Computed values

Task: estimate the r2SCAN+U result for Fe2O(PO4) (space group P4122).
Answer: net magnetization 0.00 μB per atom

Q: What does HSE06 give for YO(OH) (space group Pmn21)?
A: The volume is 11.6 A^3/atom.

Q: What does r2SCAN give for Ac2CuNiO5 (space group Cmmm)?
A: The mass density is 8.94 g/cc, the energy above the convex hull of competing phases is 17 meV atom⁻¹ and the energy of cohesion is 5.77 eV atom⁻¹.

Q: What does r2SCAN+U+rVV10 give for CsMg2Cl5 (space group P-62m)?
A: The volume is 27.5 A^3/atom.

Task: estimate the r2SCAN+rVV10 result for RbPaS3 (space group I4/mcm).
Answer: mass density 4.82 g/cc and energy of cohesion 5.19 eV atom⁻¹

Task: estimate the r2SCAN result for Y7Ni2B4C7 (space group I4/mmm).
Answer: mass density 5.23 g/cc, energy above the convex hull of competing phases -2 meV atom⁻¹, energy of cohesion 6.41 eV atom⁻¹ and electronic density of states at the Fermi level N(EF) 0.25 per eV per atom

Q: What does r2SCAN+U give for MnCrTiO4 (space group P41)?
A: The calculated E_gap is 1.26 eV.

Q: What does r2SCAN give for Pt4Cu3Si (space group Im-3m)?
A: The volume is 13.4 A^3/atom.

Q: What does r2SCAN+rVV10 give for K2AgHgCl6 (space group P21/c)?
A: The formation enthalpy is -1.38 eV atom⁻¹.

Task: estimate the r2SCAN+rVV10 result for MnO(OH)2 (space group Cm).
Answer: volume 8.1 A^3/atom

Task: estimate the r2SCAN result for LiBF4 (space group Cc).
Answer: mass density 1.74 g/cc, energy above the convex hull of competing phases 9 meV atom⁻¹ and energy of cohesion 5.04 eV atom⁻¹
In the lab, LiBF4 (P3121) shows a density of 1.967 g/cm³.

Q: What does r2SCAN give for V5AlB2 (space group I4/mcm)?
A: The volume is 11.6 A^3/atom.

Q: What does r2SCAN give for Ca5Pt9Si4 (space group R-3m)?
A: The mass density is 10.84 g/cc, the energy of cohesion is 5.50 eV atom⁻¹ and the electronic density of states at the Fermi level N(EF) is 0.35 per eV per atom.

Task: estimate the r2SCAN result for Ti4Ni3Cu (space group Pmm2).
Answer: volume 13.5 A^3/atom

Task: estimate the PBE result for Ta3ReB4 (space group Pmm2).
Answer: formation enthalpy -0.64 eV atom⁻¹

Task: estimate the r2SCAN+rVV10 result for Sr2(BN2)(N3) (space group R-3m).
Answer: net magnetization 0.00 μB per atom